Simulation summary

Q: What does TASK on r2SCAN geometries give for crystalline silicon (Fd-3m) doped to 1.5×10²¹ cm⁻³ with substitutional thallium (3.12 atomic percent) (regularly spaced neutral dopants, constrained to the pristine r2SCAN cell, no SO coupling) (remark: the same calculation in HSE06 missed its lab check; the mass is rough, as the band is strongly mixed)?
A: The optical effective mass of the holes is 0.364 m_e and the unscreened plasma energy is 2.42 eV.

Q: What does rev-vdW-DF2//r2SCAN+rVV10 give for the reaction SiHCl3(g) + H* → SiHCl2* + HCl(g) (exchange with a surface group; the two bonds swap partners) at a surface Ge atom next to Si on H-terminated Si(001)-(2×1) (2.36 nm² simulation cell) (remark: not checked against measurements)?
A: The adsorption energy before reaction (negative if bound) is -0.27 eV, the reaction energy (from the separated reactants to the separated products) is 0.37 eV, the reaction energy (from the separated reactants to the adsorbed products, before desorption) is 0.24 eV and the desorption energy of the gaseous product is 0.14 eV.

Task: estimate the r2SCAN+rVV10 result for the reaction GeH2(g) + Cl* → GeH2Cl* (insertion in a surface bond) at a surface Si atom that is rebonded to a step on stepped Cl-covered Si(001)-(2×1) with SB steps of the rebonded type (4.73 nm² simulation cell) (remark: not checked against measurements).
Answer: adsorption energy before reaction (negative if bound) -1.31 eV and reaction energy (from the separated reactants to the product) -2.02 eV

Q: What does PBEsol ΔSCF on r2SCAN geometries give for a Pt atom (bonded to 9 Pt at 2.75 to 2.85 Å and 1 Zr at 2.77 Å; in the electrode's outer plane) in a stack of amorphous ZrO2 between Pt(111) electrodes (remark: atoms' shifts narrowly missed their lab check; one small model of the interface)?
A: The core-level Pt 4f binding-energy shift (relative to the mean line inside the electrode) is -0.15 eV, the initial-state part of the Pt 4f shift (relative to the mean line inside the electrode) is -0.46 eV and the final-state (screening) part of the Pt 4f shift (relative to the mean line inside the electrode) is 0.31 eV.

Task: estimate the RPBE result for an adsorbed Ta monomer at a type-B step (triangular microfacet) on Cu(111) (remark: the same calculation in r2SCAN+rVV10 missed its lab check on barriers; the adatom is metastable, as it's lower once it enters or rearranges the surface; functionals disagree on its spin).
Answer: hopping barrier on the upper terrace 0.074 eV, hopping barrier along the step's foot 0.303 eV, barrier for descending the step by a hop, from its upper edge 0.939 eV, Ehrlich-Schwoebel barrier by a hop (descent saddle less terrace saddle) 0.865 eV, barrier for descending the step by exchange, from its upper edge 0.034 eV and Ehrlich-Schwoebel barrier by exchange (descent saddle less terrace saddle) -0.040 eV

Task: estimate the LC-ωPBE-D3(BJ)/SMD//B3LYP-D4 result for the aqueous cleavage of the Si-O bond of SiH3-OSiH3 (a cluster model of hydrogen silsesquioxane) by OH⁻ (3 further explicit waters, etchant at 1 mol/L, associative path) (remark: this method missed its lab check).
Answer: Gibbs energy of the reactant complex relative to the separated reactants (25 °C) 38.6 kJ/mol, Gibbs energy of the intermediate relative to the separated reactants (adduct, 25 °C) 10.4 kJ/mol, Gibbs energy of the second transition state relative to the separated reactants (Si-O breaks, 25 °C) 29.2 kJ/mol and Gibbs energy of the product complex relative to the separated reactants (25 °C) -2.6 kJ/mol

Task: estimate the r²SCAN result for monoclinic P21/c ZrO2 doped with 6.25% Si on the cation sites (lattice-matched to the polar phase's (111) plane under -2% biaxial strain, own minimum-energy orientation, cation disorder from a single Zr30Si2O64 SQS) (remark: not checked against measurements; the polar phase is strongly distorted; the monoclinic phase is strongly distorted).
Answer: energy relative to the polar Pca21 film -20.7 meV per formula unit

Q: What does RPBE//r2SCAN+rVV10 give for the reaction H2S → SH* + H* (dissociative adsorption) on bare (0001) surface of α-Al2O3 (1.37 nm² simulation cell) (remark: not checked against measurements)?
A: The adsorption energy before reaction (negative if bound) is -0.51 eV, the reaction energy (from the separated reactants to the product) is -0.99 eV and the reaction energy (from the separated reactants to the product, at the best site found) is -1.19 eV.